Relaxed structures from a DFT study of a free-standing 0.87 nm diameter [0001] nanowire of NbSi2 (P6222); 27 atoms per repeat

They can include metastable forms, forms that only their symmetry keeps from distorting, and reference structures, such as a clean host or a free molecule. Many lattices were held, and may come from another functional.

A wire (9 Nb and 18 Si atoms), relaxed in PBEsol:
27
Lattice="6.5891 0 0 0 19.4 0 0 -9.7 16.8009" pbc="T F F"
Nb 1.147 3.833 5.082
Nb 3.286 5.851 5.056
Si 5.504 4.864 5.686
Si 1.485 1.657 6.331
Si 3.028 8.033 6.281
Si 3.352 3.65 6.38
Si 1.085 6.097 6.359
Nb 5.672 2.507 7.045
Nb 5.397 7.187 7.148
Si 1.154 3.843 7.667
Si 3.235 5.886 7.658
Si 0.984 8.398 7.717
Si 3.556 1.307 7.794
Si 5.485 4.817 8.326
Nb 3.262 8.278 8.841
Nb 1.322 1.495 8.926
Nb 3.269 3.7 9.114
Nb 1.059 6.03 9.092
Si 5.526 2.278 9.635
Si 5.35 7.195 9.83
Si 3.485 1.407 10.506
Si 1.035 3.696 10.536
Si 3.232 6.093 10.522
Si 1.705 8.069 10.79
Nb 5.25 4.701 11.013
Si 0.251 6.573 11.671
Si 3.046 3.504 11.805

A wire (9 Nb and 18 Si atoms), relaxed in PBEsol:
27
Lattice="6.5891 0 0 0 19.4 0 0 -9.7 16.8009" pbc="T F F"
Nb 1.123 3.833 5.079
Nb 3.27 5.867 5.079
Si 5.491 4.85 5.725
Si 1.443 1.656 6.319
Si 2.95 8.043 6.319
Si 3.333 3.646 6.376
Si 1.059 6.054 6.376
Nb 5.646 2.489 7.149
Nb 5.336 7.211 7.149
Si 3.467 1.282 7.75
Si 1.136 3.835 7.66
Si 3.257 5.865 7.66
Si 0.925 8.418 7.75
Si 5.491 4.85 8.375
Nb 1.191 1.495 8.925
Nb 3.202 8.205 8.925
Nb 3.267 3.676 9.067
Nb 1.126 6.024 9.067
Si 5.518 2.428 9.862
Si 5.464 7.272 9.862
Si 3.353 1.319 10.379
Si 1.04 8.381 10.379
Si 1.144 3.693 10.576
Si 3.249 6.007 10.577
Nb 5.491 4.85 11.08
Si 3.397 3.423 11.675
Si 0.997 6.277 11.675

A wire (9 Nb and 18 Si atoms, spin-polarized), relaxed in r2SCAN:
27
Lattice="6.5891 0 0 0 19.4 0 0 -9.7 16.8009" pbc="T F F"
Nb 3.269 5.847 5.028
Nb 1.159 3.842 5.058
Si 5.506 4.874 5.654
Si 1.465 1.645 6.313
Si 3.027 8.045 6.255
Si 3.333 3.668 6.405
Si 1.09 6.08 6.384
Nb 5.652 2.499 7.028
Nb 5.403 7.198 7.126
Si 3.533 1.293 7.749
Si 1.145 3.829 7.663
Si 3.232 5.906 7.659
Si 1.002 8.391 7.67
Si 5.483 4.818 8.317
Nb 3.249 8.315 8.824
Nb 1.34 1.457 8.917
Nb 3.268 3.697 9.118
Nb 1.055 6.021 9.136
Si 5.54 2.257 9.619
Si 5.324 7.252 9.81
Si 3.272 6.087 10.532
Si 3.523 1.427 10.559
Si 1.04 3.624 10.562
Si 1.83 7.971 10.896
Nb 5.274 4.689 11.035
Si 0.097 6.746 11.666
Si 3.053 3.47 11.829
